Computed values

We ran HSEsol on hexagonal Ag5Al (10-10) in P-62m (8.6 Å slab) (remark: doubtful: it includes the strain energy of another functional's geometry) and found that its surface energy σ is 1.14 J m⁻².
We ran optB88-vdW on the (11-20) surface of ZrTa2WC4 in R3m (4.7 Å film) (remark: doubtful: it includes the strain energy of another functional's geometry) and found that its surface energy σ is 3.40 J m⁻².
When tetragonal TaCu2Al (110) in P4mm (4.0 Å slab) is calculated with GGA-PBEsol, the surface energy σ is 2.01 J m⁻².
We ran r²SCAN on rhombohedral Au2In2SnBi (11-20) in R3m (9.3 Å slab) and found that its surface energy σ is 0.56 J m⁻².
We ran r²SCAN on hexagonal Ta2Mn3Si (10-10) in P63/mmc (12.5 Å slab) (remark: doubtful) and found that its surface energy σ is 2.85 J m⁻².
When tetragonal MgRu2Al3 (101) in P4/mmm (11.7 Å slab) is calculated with r²SCAN, the surface energy σ is 2.30 J m⁻².
We ran Stillinger-Weber (force field) on orthorhombic Cd4HgS5 (010) in Imm2 (10.3 Å slab) and found that its surface energy σ is 0.92 J m⁻².
We ran GGA-PBEsol on monoclinic LaY3S6 (010) in P21/m (4.0 Å slab) and found that its surface energy σ is 0.56 J m⁻².
When monoclinic Na3Tl2Br5 (100) in C2/m (12.6 Å slab) is calculated with r2SCAN+SOC (remark: doubtful: it includes the strain energy of another functional's geometry), the surface energy σ is 0.21 J m⁻².
When the (10-10) surface of ScHfP2 in R-3m (5.3 Å film) is calculated with HSE (remark: doubtful: it includes the strain energy of another functional's geometry), the surface energy σ is 2.10 J m⁻².
We ran HSE on the (110) surface of Ba3MgAg2 in P4/mmm (11.4 Å film) (remark: doubtful: it includes the strain energy of another functional's geometry) and found that its surface energy σ is 0.38 J m⁻².
When the (100) surface of HfNiGe2 in P4/nmm (3.8 Å film) is calculated with HISS+SOC (remark: doubtful: it includes the strain energy of another functional's geometry), the surface energy σ is 1.68 J m⁻².
We ran GGA-PBEsol on tetragonal Hf5Se4 (110) in I4/m (14.6 Å slab) and found that its surface energy σ is 0.71 J m⁻².
When tetragonal Mg2Y3In (110) in P4/mmm (10.6 Å slab) is calculated with HSE (remark: doubtful: it includes the strain energy of another functional's geometry), the surface energy σ is 1.06 J m⁻².
When monoclinic WAlO4 (010) in P21/c (6.8 Å slab) is calculated with HISS (remark: doubtful: it includes the strain energy of another functional's geometry), the surface energy σ is 1.14 J m⁻².
We ran r2SCAN+D3(BJ)-ATM on monoclinic MgBeSe2 (010) in Cm (7.7 Å slab) and found that its surface energy σ is 0.55 J m⁻².